Calculated properties

beta-Si₃N₄, Hf_Si–V_N, most stable geometry for each charge state by DD-r2SCAN (remark: the supercell may bias an open shell's anisotropy; not checked against measurements) => minimum principal component of the elastic dipole tensor for q = 0 (positive = expansive) 9.6 eV, intermediate principal elastic dipole component, charge 0 (sign convention: positive = expansive) 11.3 eV, highest principal component of the elastic dipole tensor, P_max (charge state 0, positive for expansion of the host) 12.2 eV
Si-Si oxidation in the SiH(SiH₃)₂-SiH₃ silicon cluster model by H₂O₂(aq), 1 further explicit water, etchant at 1 mol/L, multistep oxidation by DLPNO-CCSD(T)/CBS//B3LYP-D4 plus ωB97M-V/SMD solvation (remark: this method missed its lab check) => Gibbs free energy of association of the separated reactants into the reactant complex at 25 °C 30.6 kJ mol⁻¹, relative Gibbs energy of TS1 (Si-O formation, 25 °C, separated reactants taken as zero) 152.4 kJ mol⁻¹, ΔG(INT) vs. separated reactants (bond intact, 25 °C) 146.6 kJ mol⁻¹, Gibbs energy at 25 °C of the 2nd TS (forming bond Si–O, breaking bonds Si–Si and O–O) minus that of the separated reactants 144.7 kJ mol⁻¹, Gibbs free energy of the product complex relative to the separated reactants at 25 °C -462.7 kJ mol⁻¹